## ferroelectric o-phase (Pca21) HfO₂ (111) layer between two grounded Ru (0001) contacts, 6 cation planes thick, hcp Ru strained to fit the film, abrupt single-domain model, polarization counted from cubic fluorite, with 1/2 O added for each outermost cation at its top interface, polarized away from the top interface
r²SCAN+rVV10 results
remark: not checked against measurements
out-of-plane electric field E_z inside the film (negative if antiparallel to P): -2.3 MV/cm